Calculated properties

Formula, Space group, Theory, Splitting of the top two valence bands [eV]
Ba₈In₆O₁₇, C2/m, r²SCAN, 0.09
HgP2H4, Cc, r²SCAN, 0.05